{"formula": "magnesia", "case": "Tc substitutional on Mg (Tc_{Mg}), charge +2, spin 3/2, about Oh symmetry, nucleus: Mg with 6 O at 2.05 to 2.15 Å, 3.04 Å from the atom with the most spin, mean of 12 alike", "xc": "HSE06 hybrid DFT", "remark": "the isotropic part lacks core polarization", "smallest-magnitude principal value of the ²⁵Mg hyperfine tensor [MHz]": -0.38, "²⁵Mg principal hyperfine coupling constant of intermediate magnitude [MHz]": -0.39, "principal value of A(²⁵Mg) with the greatest magnitude [MHz]": -0.89}